amorphous SiO2 with 4.1 OH groups/nm², adsorbed product of the step O-H* + SiPh(OMe)3 → O-SiPh(OMe)2* + MeOH, coverage 0.69 × 10¹⁴ cm⁻² | r2SCAN on r2SCAN+rVV10 geometries (remark: one small patch, and a learned potential made the glass; the surface is metastable, as it has a lower form; the product may have lower forms) | adsorbate-induced vacuum level shift relative to the adsorbate-free surface -0.36 eV
Al2O3(0001) (α phase, clean surface), intact adsorbed SiMe3Cl, coverage 0.73 × 10¹⁴ cm⁻² | r2SCAN on r2SCAN+rVV10 geometries (remark: at best metastable, as a reacted form is lower) | adsorbate-induced vacuum level shift relative to the adsorbate-free surface -0.72 eV